r2SCAN ΔSCF on r2SCAN+rVV10 geometries run on dried amorphous SiO2, with strained, exposed Si and 1.4 free OH per nm², C atom (bonded to H and 2 C; C-C 1.36 to 1.44 Å; one of 2 alike) of intact adsorbed MgCp2, coverage 0.69 per nm² (remark: not checked against measurements; one small patch, and a learned potential made the glass; the surface is metastable, as it has a lower form; partly dissociated, with a bond stretched by over 18%; at best metastable, as a reacted form is lower) finished: core-level C 1s binding-energy shift (relative to C bonded to H, 2 C and Mg in gaseous MgCp2) = 0.75 eV, initial-state part of the C 1s shift (relative to C bonded to H, 2 C and Mg in gaseous MgCp2) = 1.40 eV, final-state (screening) part of the C 1s shift (relative to C bonded to H, 2 C and Mg in gaseous MgCp2) = -0.65 eV
TASK run on interstitial O near the interface of amorphous Al2O3 on amorphous In3GaZn2O8, 2.9 Å into the amorphous Al2O3 from interface 2, bonded to 2 Al + 1 In at charge +2, bonded to 2 Al + 1 Zn at charge -2 (remark: one site in one model; one charge is only metastable; the glass itself may hold the carrier; the defect moves or rebonds away from this site; the same calculation in HSE06 missed its lab check) finished: transition level above valence band of amorphous In3GaZn2O8 (+1/0) = -0.05 eV
HSE06 on r2SCAN+rVV10 geometries run on co-substituted orthorhombic HfO2 (space group Pbcn, No. 60) with 3.12% Al occupancy of the cation sites and 1.56% H occupancy of the anion sites, stress-free, one quasi-random Hf31AlO63H cell (remark: not checked against measurements) finished: highest filled level relative to the polar Pca21 phase's (aligned at the anions) = -0.18 eV, lowest empty level relative to the polar Pca21 phase's (aligned at the anions) = 0.18 eV
r2SCAN ΔSCF on r2SCAN+rVV10 geometries run on bare Al(111) slab, C atom (in CO; bonded to O, and to Al of the surface) of the adsorbed product of the step CCTBA → CO* + C11H10Co2O5* (CCTBA dissociates at its Co-C bond), coverage 0.91 per nm² (remark: not checked against measurements; the product may have lower forms) finished: core-level C 1s binding-energy shift (relative to C bonded to O and Co in gaseous CCTBA, a mean over 6 such atoms, after adding the adsorbate-free surface's work function) = -3.39 eV, initial-state part of the C 1s shift (relative to C bonded to O and Co in gaseous CCTBA, a mean over 6 such atoms, after adding the adsorbate-free surface's work function) = -0.01 eV, final-state (screening) part of the C 1s shift (relative to C bonded to O and Co in gaseous CCTBA, a mean over 6 such atoms, after adding the adsorbate-free surface's work function) = -3.38 eV
HSE06 ΔSCF on r2SCAN+rVV10 geometries run on hydroxylated α-Al2O3(0001), with 15.3 bridging OH per nm², surface O atom (bonded to 2 Al, and to Si of the adsorbate; accepting an H bond from O; 0.1 Å above the adsorbate-free surface's top heavy atom; one of 2 alike) beside the adsorbed product of the step O-H* + O-Si(OEt)3* → (O)2Si(OEt)2* + EtOH (earlier: Si(OEt)4 binds at O-H and loses OEt as EtOH), coverage 0.73 per nm² (remark: its lab check passed, but had no case like this; the product may have lower forms) finished: core-level O 1s binding energy (from the vacuum level of the adsorbate-free surface, calibrated to one measured line) = 535.17 eV, core-level O 1s binding-energy shift (relative to the substrate's own line) = 1.01 eV
DFT (LDA) run on monoclinic (P21/c) Hf0.5Zr0.5O2 with Ba on 6.25% of the cation sites and compensating vacancies on 3.12% of the O sites, clamped to the polar phase's (111) plane at 0% biaxial strain, in its own lowest orientation, one quasi-random Hf15Zr15Ba2O62 cell (remark: not checked against measurements) finished: shortest edge of the pseudocubic cell = 5.099 Å, middle edge of the pseudocubic cell = 5.120 Å, longest edge of the pseudocubic cell = 5.371 Å
hybrid DFT (HSE06) run on rutile SnO2 (P42/mnm, no. 136), N incorporated on the O sublattice neighboring N incorporated on the O sublattice, charge +1, spin 1/2, about C1 symmetry, nucleus: O with 3 Sn at 2.06 Å, 3.73 Å from the atom with the most spin (remark: this charge is never the stable one) finished: isotropic ¹⁷O hyperfine coupling a = -7.85 MHz, axial ¹⁷O hyperfine coupling b (A∥ = a + 2b) = -2.94 MHz, quadrupole coupling eQVzz/h of ¹⁷O = 6.70 MHz, field-gradient asymmetry η = 0.04, net spin on the atom (in its Voronoi cell) = 0.016 electrons, net s spin on the atom (in its PAW sphere) = 0.001 electrons
r2SCAN+rVV10//rev-vdW-DF2 run on reaction Ru(Me-amd)2(CO)2* → Ru(CH3NC(CH3)NCH2)(Me-amd)(CO)2* + H* on Ru/Si-terminated CsCl-type RuSi(110), Me-amd: N,N'-dimethylacetamidinate (remark: the same calculation in rev-vdW-DF2 missed its lab check; the barrier may be too low, as DFT didn't follow the whole path) finished: activation barrier from the adsorbed reactant = 1.07 eV, energy of the transition state relative to the gas-phase reactant = -0.45 eV
DFT (r2SCAN) run on AlN, B incorporated on the Al sublattice neighboring Mg incorporated on the Al sublattice, charge 0, Cs symmetry, local vibrational mode: the 2nd highest of 3 (remark: may lie within the host's longitudinal optical band) finished: harmonic wavenumber = 930 cm-1, harmonic wavenumber (¹⁰B in place of ¹¹B at the defect's B) = 954 cm-1
PBEsol ΔSCF on r2SCAN+rVV10 geometries run on am-HfO2 with a surface OH concentration of 6.7 per nm², C atom (bonded to 2 F, and to O and Hf of the surface) of intact adsorbed CF2, coverage 0.84 per nm² (remark: its lab check passed, but had no case like this; one small patch, and a learned potential made the glass; partly dissociated, with a bond stretched by over 18%; at best metastable, as a reacted form is lower; a bond of the surface opens) finished: core-level C 1s binding energy (from the vacuum level of the adsorbate-free surface, calibrated to one measured line) = 292.95 eV
r2SCAN+rVV10 on r2SCAN geometries run on InP(100)-(2×2), ending in P dimers with one H each, recoil ejection of H from the surface, kick along the outward normal to the H atom, which has 1 H-P bond to the surface and is outermost, 1.39 nm² cell at 0 K (remark: not checked against measurements) finished: frozen-atom removal energy (to take neutral H far away with every atom frozen) = 3.38 eV
RPBE//rev-vdW-DF2 run on Pt–CH2CCH2 bond cleavage in adsorbed Pt(CH2CCH2), giving Pt* + CH2CCH2*, on Pt(111) (remark: the saddle has no imaginary mode on a rigid slab) finished: activation barrier from the adsorbed reactant = 0.80 eV
r2SCAN+rVV10 run on bare Si(111), with adatoms and rest atoms (2×2), surface Si atom (bonded to 3 Si, and to Si of the adsorbate; 1.0 Å below the adsorbate-free surface's top heavy atom) beside reacted SiMe3Cl (split into C3H9Si (on Si) and Cl (on Si)), coverage 0.65 per nm² (remark: the real surface's full reconstruction is left out; other products may be lower) finished: bond length Si-Si = 2.34 Å, bond length Si-Si (to the adsorbate) = 2.39 Å
hybrid DFT (HSE06) run on O vacancy decorated with 2 F atoms near the (001) interface of monoclinic HfO2 on amorphous SiO2, 6.2 Å into the amorphous SiO2 from interface 1 (remark: one site in one model; shallow levels aren't counted) finished: stable charge across the gap of monoclinic HfO2 = 0.00 e
r2SCAN+rVV10 run on acetic acid adsorbed on zinc-blende ZnS(110), with one H2S for each top Zn, a third of them split into SH and H, coverage 0.82 per nm², intact finished: shortest hydrogen bond (S-H···O, from the surface's H to the acceptor) = 1.87 Å, largest change in C-O bond length on adsorption = -0.032 Å, largest change in O-H bond length on adsorption = 0.022 Å, largest change in C-H bond length on adsorption = -0.005 Å
DFT (LDA) run on polar Pca2₁ phase of HfO2 with 3.12 cat.% Si and 3.12 cat.% Sn, stress-free, one quasi-random Hf30SiSnO64 cell, uniform polarization reversal with oxygen crossing the cation planes, through Pbcm (remark: the same calculation in r2SCAN+rVV10 missed its lab check; real films switch at far lower fields) finished: intrinsic coercive field from the path's steepest slope (forward) = 21.0 MV/cm, intrinsic coercive field from the path's steepest slope (backward) = 20.6 MV/cm